Task: estimate the r²SCAN result for a Ga atom (bonded to 5 O; 3.78 Å from the defect) at an O vacancy with one H 3.5 Å away (charge -1; as H on metal; the missing O was bonded to 2 Ga and 1 Zn; the metals nearest to the vacant site are Ga at 1.3 Å, Ga at 1.8 Å, Zn at 2.1 Å, Ga at 3.2 Å and Ga at 3.5 Å) in gallium zinc oxide (amorphous, 2 Ga per 1 Zn) (remark: such values missed their lab check; a learned potential made the glass; metals trap two of the electrons).
Answer: ⁷¹Ga quadrupole coupling constant (C_Q) 16.2 MHz and quadrupole asymmetry parameter η 0.75

Task: estimate the HSE06 on r2SCAN geometries result for a Ga atom (bonded to 5 O; 3.98 Å from the defect) at interstitial H (charge -1; as H on metal; nearest metals Ga at 1.5 Å, Ga at 2.6 Å, Ga at 2.6 Å, Ga at 2.7 Å and Ga at 3.4 Å) in amorphous Ga2O3 (remark: such values missed their lab check; a learned potential made the glass; usually not the lowest form at this charge).
Answer: ⁷¹Ga quadrupole coupling constant (C_Q) -19.9 MHz

Q: What does LAK on r2SCAN geometries give for a Ga atom (bonded to 4 O; 3.90 Å from the defect) at interstitial H (charge -1; as a hydroxyl; nearest metals Zn at 2.3 Å, Zn at 2.4 Å, Zn at 2.6 Å, Zn at 2.7 Å and Ga at 3.0 Å) in gallium zinc oxide (amorphous, 1 Ga per 2 Zn) (remark: such values missed their lab check; a learned potential made the glass; metals trap two of the electrons, and in HSE06 such forms are almost never as stable as charge +1; includes a lasting rearrangement of the glass)?
A: The ⁷¹Ga quadrupole coupling constant (C_Q) is -17.5 MHz.

Task: estimate the LAK on r2SCAN geometries result for a Ga atom (bonded to 4 O; 3.65 Å from the defect) at an O vacancy holding two H (charge 0; as two H on metals; the missing O was bonded to 2 Ga and 1 Zn; nearest metals Ga at 1.7 Å, Ga at 2.9 Å, Ga at 3.1 Å, Zn at 3.6 Å and Ga at 3.7 Å) in amorphous Ga-Zn oxide (Ga:Zn = 1:1) (remark: such values missed their lab check; a learned potential made the glass; includes a lasting rearrangement of the glass).
Answer: ⁷¹Ga quadrupole coupling constant (C_Q) -14.3 MHz

Q: What does r²SCAN give for a Ga atom (bonded to 4 O; 3.82 Å from the defect) at interstitial H (charge -1; as H on metal; nearest metals Ga at 1.6 Å, Zn at 1.8 Å, Ga at 2.8 Å, Ga at 2.9 Å and Ga at 3.0 Å) in amorphous oxide with a metal composition of In:Ga:Zn = 1:4:1 (remark: such values missed their lab check; a learned potential made the glass; usually not the lowest form at this charge)?
A: The ⁷¹Ga quadrupole coupling constant (C_Q) is 18.4 MHz and the quadrupole asymmetry parameter η is 0.14.

Task: estimate the r²SCAN result for a Ga atom (bonded to 4 O; 2.50 Å from the defect) at interstitial H (charge +1; as a hydroxyl; nearest metals Ga at 2.3 Å, Ga at 2.3 Å, Ga at 2.5 Å, Ga at 3.3 Å and Ga at 3.3 Å) in gallium zinc oxide (amorphous, 5 Ga per 1 Zn) (remark: such values missed their lab check; a learned potential made the glass).
Answer: ⁷¹Ga quadrupole coupling constant (C_Q) 16.8 MHz and quadrupole asymmetry parameter η 0.70

Task: estimate the LAK on r2SCAN geometries result for a Ga atom (bonded to 5 O; 2.82 Å from the defect) at interstitial H (charge -1; as H on metal; nearest metals Ga at 1.5 Å, In at 2.7 Å, Ga at 2.8 Å, Ga at 3.5 Å and Ga at 3.6 Å) in amorphous In-Ga oxide (In:Ga = 1:2) (remark: such values missed their lab check; a learned potential made the glass; usually not the lowest form at this charge; includes a lasting rearrangement of the glass).
Answer: ⁷¹Ga quadrupole coupling constant (C_Q) 16.4 MHz

Q: What does r²SCAN give for a Ga atom (bonded to 4 O; 3.94 Å from the defect) at interstitial H (charge -1; as H on metal; nearest metals In at 1.7 Å, Ga at 2.3 Å, Ga at 2.7 Å, Ga at 2.9 Å and Ga at 3.0 Å) in indium gallium oxide (amorphous, 1 In per 5 Ga) (remark: such values missed their lab check; a learned potential made the glass; usually not the lowest form at this charge; includes a lasting rearrangement of the glass)?
A: The ⁷¹Ga quadrupole coupling constant (C_Q) is -14.4 MHz and the quadrupole asymmetry parameter η is 0.42.

Task: estimate the LAK on r2SCAN geometries result for a Ga atom (bonded to 4 O; 2.46 Å from the defect) at interstitial H (charge +1; as a hydroxyl; nearest metals Ga at 2.5 Å, In at 2.7 Å, In at 2.9 Å, Zn at 3.1 Å and Ga at 3.1 Å) in amorphous oxide with a metal composition of In:Ga:Zn = 2:3:1 (remark: such values missed their lab check; a learned potential made the glass).
Answer: ⁷¹Ga quadrupole coupling constant (C_Q) -25.2 MHz

Q: What does HSE06 on r2SCAN geometries give for a Ga atom (bonded to 4 O; 3.98 Å from the defect) at an O vacancy (charge 0; the missing O was bonded to 3 Ga; nearest metals Ga at 1.6 Å, Ga at 2.5 Å, Zn at 2.6 Å, Ga at 2.6 Å and Ga at 3.3 Å) in amorphous oxide with a metal composition of In:Ga:Zn = 1:3:2 (remark: such values missed their lab check; a learned potential made the glass)?
A: The ⁷¹Ga quadrupole coupling constant (C_Q) is 20.3 MHz.

Task: estimate the r²SCAN result for a Ga atom (bonded to 4 O; 3.95 Å from the defect) at an O vacancy (charge 0; the missing O was bonded to 1 Ga and 3 Zn; nearest metals Ga at 1.4 Å, Zn at 1.7 Å, Zn at 2.0 Å, Zn at 2.3 Å and Zn at 3.4 Å) in gallium zinc oxide (amorphous, 1 Ga per 5 Zn) (remark: such values missed their lab check; a learned potential made the glass).
Answer: ⁷¹Ga quadrupole coupling constant (C_Q) 15.0 MHz and quadrupole asymmetry parameter η 0.56

Task: estimate the HSE06 on r2SCAN geometries result for a Ga atom (bonded to 6 O; 3.50 Å from the defect) at an O vacancy holding one H (charge +1; as H on metal; the missing O was bonded to 2 In and 2 Ga; nearest metals Ga at 1.8 Å, Ga at 2.6 Å, In at 2.7 Å, Ga at 3.5 Å and Ga at 3.5 Å) in indium gallium oxide (amorphous, 2 In per 1 Ga) (remark: such values missed their lab check; a learned potential made the glass; includes a lasting rearrangement of the glass).
Answer: ⁷¹Ga quadrupole coupling constant (C_Q) -8.8 MHz